orthorhombic NGO by r2SCAN meta-GGA (remark: 4f moments left out) → magnetization M 0.00 μ_B/atom
Pd15MnS16 in C2/m, No. 12 by r2SCAN meta-GGA → ρ 6.43 g/cc, formation energy with respect to competing phases 17 meV/atom, E_coh 3.99 eV/atom, density of states at the Fermi energy 0.17 per eV per atom
CdB6O10 in P2_13, No. 198 by r2SCAN meta-GGA → V/N 10.7 Å³/atom
Sc5Tl3O12 in R3, No. 146, temperature: 1600 by PET-MAD → max(αa, αb, αc) − min(αa, αb, αc) for 300–1600 K (MD, universal ML potential) 1.0 ppm/K
BiAlHf3N2 in Pmma, No. 51 by r2SCAN meta-GGA → computed energy gap 0.00 eV
Ta3AlSi5 in C2 by r2SCAN meta-GGA → bulk modulus B0 188 GPa
InTiB in P-6m2, No. 187 by r2SCAN, harmonic → lowest optical phonon frequency ω_opt(Γ) in r2SCAN (< 0 if imaginary) 55 cm^-1, r2SCAN wavenumber of the highest optical mode at Γ excluding the non-analytical term 824 cm^-1, minimum r2SCAN phonon frequency at cell-doubling zone-boundary points (negative if imaginary) 29 cm^-1, r²SCAN minimum phonon frequency (negative if imaginary, otherwise set to 0) 0 cm^-1, highest r2SCAN phonon frequency 825 cm^-1, average phonon frequency (r2SCAN) 329 cm^-1
TeO2 (tellurium dioxide) in P2_12_12_1, No. 19, (110) surface plane by r2SCAN+rVV10 → surface energy σ 0.48 J/m2
Ti5ZnSb3 in P63/mcm by r2SCAN+rVV10 → bulk modulus B0 129 GPa
IrY5Te4 in C2/m, No. 12 by r2SCAN meta-GGA (remark: the magnetic order is undecided) → largest atomic magnetic moment 0.09 μ_B, saturation magnetic polarisation Js 0.05 T, abs(P(EF)) 15 %
HgAg2GeSe2S2 in C2, No. 5 by r2SCAN+rVV10 → formation energy -0.25 eV/atom
ordered Ba0.25Sr1.75InO3Cl in Cm, No. 8 by r2SCAN+rVV10 → formation energy -2.65 eV/atom
AuCu3O4 in P2/m, No. 10 by r2SCAN meta-GGA → bulk modulus B0 160 GPa
PdNiSi2 in P2_1/m, No. 11, (110) surface plane, spin polarization neglected by r2SCAN meta-GGA → surface energy σ 1.50 J/m2
Ru2Tm3La2 in P-1, No. 2, (101) surface plane by DFT (PBEsol) → WF 2.87 eV
H3P7O9 in P1, No. 1, start: r²SCAN by G0W0@r2SCAN → smallest vertical quasi-particle gap at the G₀W₀ level with an r²SCAN reference 6.80 eV, direct QP gap minus fundamental QP gap (G_0W_0 from r2SCAN) 0.08 eV
ordered Hf0.5ZrTi0.5Si3Se in P4mm, No. 99, (001) surface plane by r2SCAN meta-GGA (remark: on the Si side of (001), next to Hf and Si) → r2SCAN activation energy for H2 dissociation from the gas phase 0.64 eV, r2SCAN saddle-point energy for H2 dissociation 0.64 eV
L12 Fe3Ga in Pm-3m by r2SCAN meta-GGA → formation energy -0.12 eV/atom
Ti12Zr3PdPb16O48 in Pm, No. 6 by HSEsol → magnetization M 0.00 μ_B/atom
Ti2HfC3 in P-3m1, No. 164, (10-12) surface plane by r2SCAN meta-GGA (remark: on (10−12), N next to Hf, H to C and Hf) → NH3 dissociation barrier relative to the adsorbed molecule at the r2SCAN level 0.91 eV, r2SCAN saddle-point energy for NH3 dissociation -0.04 eV
AlRu7Ti6 in R-3, No. 148 by r2SCAN meta-GGA → bulk modulus B0 230 GPa
V3B2O6 in Pnnm, No. 58 by r2SCAN+U → shear modulus 67 GPa, elastic modulus 175 GPa
CdAgCsS2 in Cccm, No. 66, (131) surface plane by r2SCAN+rVV10 → surface energy σ 0.42 J/m2
Gd2Si2O7 (gadolinium pyrosilicate) in Pnma, No. 62 by r2SCAN, with HSE06's ε∞ → static dielectric constant 10.2
Ta2MnF12 in R-3, No. 148 by r2SCAN+U+rVV10 → V/N 13.5 Å³/atom
YNb2C3 in P63/mmc by r2SCAN meta-GGA → ρ 6.73 g/cc, formation energy with respect to competing phases 136 meV/atom, E_coh 7.12 eV/atom, density of states at the Fermi energy 0.29 per eV per atom
Ge3N4 in P31c by r2SCAN+rVV10 → computed energy gap 2.80 eV
Zn7Au9CuMg3 in Pmmm, No. 47, (115) surface plane by the study of adsorption in HSE06+D4 (starting from r2SCAN's structures) → hydrogen adsorption energy E_ads at the HSE06-D4 level -0.05 eV, E_ads of CO (HSE06+D4) -0.61 eV, HSE06-D4 adsorption energy of H relative to that of CO 0.55 eV
Al9Zn5 in R-3m, No. 166 by r2SCAN meta-GGA → formation energy 0.03 eV/atom
IrRu3 in P6_3/mmc, No. 194, (10-11) surface plane by r2SCAN meta-GGA → surface energy σ 3.26 J/m2
As4S4 in C2/c, P on S's site by the study of a defect (r2SCAN+rVV10, against HSE06's band edges) → ΔHf of the defect at EF = E_VBM + Eg/2 in its most favorable growth limit 1.07 eV
Nb4Tl2O11 in P2_1/m, No. 11, (100) surface plane, against: water by band alignment (HSE06, as a correction to r2SCAN) → HER driving force of conduction-band electrons at pH 7 from HSE06 1.15 eV, depth of the valence band edge below the water oxidation level at pH 7 with the HSE06 hybrid functional 0.96 eV, min(HER margin, OER margin) at pH = 7 from HSE06 0.96 eV